Computed values

| Formula | Space group | Method | Bulk modulus [GPa] | measured |
|---|---|---|---|---|
| orthorhombic TaNb₃Mo₄ | Pmmm | GGA-PBEsol | 237 | - |
| rhombohedral In₅Ga₂Sb₃As₄ | R3m | PET-OMAD-S (machine-learned potential) | 49 | - |
| MgPdCuSi | F-43m | MACE-MPA-0 (machine-learned potential) | 112 | - |
| cubic MgRhCuSn | F4̄3m | GGA-PBEsol | 129 | - |
| HfNb3CN3 | Amm2 | GGA-PBEsol | 303 | - |
| HfPtSe3Te | P3m1 | rVV10 | 38 | - |
| Cs3KPb4O6 | R3 | HSE06 hybrid DFT | 17 | - |
| CdTe | - | r2SCAN meta-GGA | 41 | bulk modulus 42.5 GPa (zincblende, ultrasonic) |